First-principles data

Calculations on Ag$_2$HgSnS$_4$ [I-4, no. 82] with r²SCAN+rVV10 yield a volume per atom of 24 Å3/atom.
Calculations on FeTiCl$_4$ [C2/m, no. 12] with r²SCAN+U+rVV10 yield a formation enthalpy of -1.5 eV per atom.
With PBE, we obtain for NbOs [Pm-3m, no. 221] a mass per unit volume of 14.52 g/cm³, an atomisation energy per atom of 7.81 eV per atom and a total DOS at the Fermi energy of 1.14 per eV per atom.
With r²SCAN+rVV10, we obtain for Fr2CuVS4 [Fddd] a volume per atom of 30 Å3/atom.